AuFe4Hf (space group F-43m) was studied in PBEsol+DMFT, where its max. long-lived d moment (PM state) equals 1.558 μB, its max. d-shell μ_inst equals 2.256 μB and its quasiparticle mass enhancement 1/Z equals 3.709.